Calculated properties

SrHfVO5 (C2/c) was studied in r2SCAN+U, where its V/N equals 14 Å³/atom. Within r2SCAN+rVV10, Bi₂BrIrS₄ (C2/m, No. 12) is found to have a V/N of 24 Å³/atom. Within r2SCAN meta-GGA, MnRhCu2 (P4/mmm) is found to have a V/N of 13 Å³/atom. Ca₅N₈Pu₃ (R-3m, No. 166) was studied in r2SCAN meta-GGA, where its V/N equals 15 Å³/atom.